## CdNa2SiSe4 (I-4), (100) surface plane, film thickness 6.7 Å
HSEsol results
calculated band gap: 2.87 eV

## Co2Ir (P-6m2), (11-20) surface plane, film thickness 3.9 Å
HSE06 hybrid DFT results
remark: not the ground state
density of states within about 0.2 eV of the Fermi level: 0.232 states/eV per atom